{"formula": "monoclinic Ba3CuRu2O9", "sg": "C2/m", "xc": "r²SCAN", "elastic constant (C46) [GPa]": -12.3}
{"formula": "tetragonal Rh2PdSn", "sg": "P4/mmm", "xc": "r²SCAN", "width of hyperbolic range [eV]": 0.00, "mean interband ε2 from 800 to 2500 nm": 36}